At the WC level, Au₃CuSn₄Sr₂ [P1] (remark: doubtful: it includes the strain energy of another functional's geometry) shows an energy of mixing from SrCu2Sn2 and SrAu2Sn2 in the C2/m structure of -0.569 meV/atom.